Computed values

crystal; symmetry; system; functional; remark; result
cubic VIr₃; Pm3̄m; absolute temperature 600 K; DFT (r2SCAN); "metallic, and in good metals electrons carry most of the heat; by r2SCAN, their part is 67 W/(m K) at 300 K; the lattice part leaves out scattering by electrons, so may be too high"; "lattice thermal conductivity κL 5.7 W m⁻¹ K⁻¹; lattice thermal conductivity without isotope scattering 5.7 W m⁻¹ K⁻¹; κ_lat (grain size 100 nm) 4.9 W m⁻¹ K⁻¹; lattice contribution to the thermal diffusivity 1.9 mm²/s; constant-volume volumetric heat capacity ρc_v 2.96 MJ/(m³ K); heat-capacity-weighted anharmonic linewidth-to-frequency ratio in percent 2.1"
Rb2PdF6; P63mc; at 300 K; DFT (r2SCAN); -; "lattice thermal conductivity κL in the a direction 0.78 W m⁻¹ K⁻¹; κ_lat (b axis) 0.78 W m⁻¹ K⁻¹; lattice thermal conductivity along the c axis 0.62 W m⁻¹ K⁻¹"
tetragonal Fe₂SeS; P4mm; absolute temperature 300 K; r2SCAN+rVV10; -; "lattice thermal conductivity κL in the a direction 8.9 W m⁻¹ K⁻¹; κ_lat (b axis) 8.9 W m⁻¹ K⁻¹; lattice thermal conductivity along the c axis 1.6 W m⁻¹ K⁻¹"
monoclinic Fe₃Ga₄; C2/m; absolute temperature 300 K; DFT (r2SCAN); "metallic, and in good metals electrons carry most of the heat; the lattice part leaves out scattering by electrons, so may be too high"; "lattice thermal conductivity κL in the a direction 2.2 W m⁻¹ K⁻¹; κ_lat (b axis) 1.9 W m⁻¹ K⁻¹; lattice thermal conductivity along the c axis 2.4 W m⁻¹ K⁻¹"
NaBaP3O9; P212121; at 300 K; DFT (r2SCAN); -; "lattice thermal conductivity κL in the a direction 0.83 W m⁻¹ K⁻¹; κ_lat (b axis) 1.1 W m⁻¹ K⁻¹; lattice thermal conductivity along the c axis 0.99 W m⁻¹ K⁻¹"
PdP2; C2/c; at 600 K; DFT (r2SCAN); -; "lattice thermal conductivity κL 18 W m⁻¹ K⁻¹; lattice thermal conductivity without isotope scattering 19 W m⁻¹ K⁻¹; κ_lat (grain size 100 nm) 9.5 W m⁻¹ K⁻¹; lattice contribution to the thermal diffusivity 7.9 mm²/s; constant-volume volumetric heat capacity ρc_v 2.35 MJ/(m³ K); heat-capacity-weighted anharmonic linewidth-to-frequency ratio in percent 0.86"
monoclinic YBiO₄; P2/c; absolute temperature 600 K; DFT (r2SCAN); -; "lattice thermal conductivity κL 2.0 W m⁻¹ K⁻¹; lattice thermal conductivity without isotope scattering 2.0 W m⁻¹ K⁻¹; κ_lat (grain size 100 nm) 1.7 W m⁻¹ K⁻¹; lattice contribution to the thermal diffusivity 0.67 mm²/s; constant-volume volumetric heat capacity ρc_v 2.96 MJ/(m³ K); heat-capacity-weighted anharmonic linewidth-to-frequency ratio in percent 6.2"
tetragonal MgTiNi₂Bi₂; I4̄2d; absolute temperature 300 K; DFT (r2SCAN); -; "lattice thermal conductivity κL 6.8 W m⁻¹ K⁻¹; lattice thermal conductivity without isotope scattering 6.9 W m⁻¹ K⁻¹; κ_lat (grain size 100 nm) 4.1 W m⁻¹ K⁻¹; lattice contribution to the thermal diffusivity 3.3 mm²/s; constant-volume volumetric heat capacity ρc_v 2.05 MJ/(m³ K); heat-capacity-weighted anharmonic linewidth-to-frequency ratio in percent 0.72"
tetragonal SrLaCrO₄; I4mm; absolute temperature 300 K; r2SCAN+U; -; "lattice thermal conductivity κL 6.0 W m⁻¹ K⁻¹; lattice thermal conductivity without isotope scattering 6.0 W m⁻¹ K⁻¹; κ_lat (grain size 100 nm) 4.0 W m⁻¹ K⁻¹; lattice contribution to the thermal diffusivity 2.4 mm²/s; constant-volume volumetric heat capacity ρc_v 2.54 MJ/(m³ K); heat-capacity-weighted anharmonic linewidth-to-frequency ratio in percent 3.0"
orthorhombic KBaMnO₄; Pnma; absolute temperature 300 K; r2SCAN+U; -; "lattice thermal conductivity κL in the a direction 0.77 W m⁻¹ K⁻¹; κ_lat (b axis) 0.74 W m⁻¹ K⁻¹; lattice thermal conductivity along the c axis 0.72 W m⁻¹ K⁻¹"
orthorhombic Ba₄GaTaO₈; Cmmm; absolute temperature 600 K; DFT (r2SCAN); -; "lattice thermal conductivity κL in the a direction 2.6 W m⁻¹ K⁻¹; κ_lat (b axis) 2.0 W m⁻¹ K⁻¹; lattice thermal conductivity along the c axis 2.5 W m⁻¹ K⁻¹"
monoclinic MnPSe₃; C2/m; absolute temperature 600 K; r2SCAN+rVV10; -; "lattice thermal conductivity κL 1.7 W m⁻¹ K⁻¹; lattice thermal conductivity without isotope scattering 1.8 W m⁻¹ K⁻¹; κ_lat (grain size 100 nm) 1.3 W m⁻¹ K⁻¹; lattice contribution to the thermal diffusivity 1.0 mm²/s; constant-volume volumetric heat capacity ρc_v 1.71 MJ/(m³ K); heat-capacity-weighted anharmonic linewidth-to-frequency ratio in percent 4.0"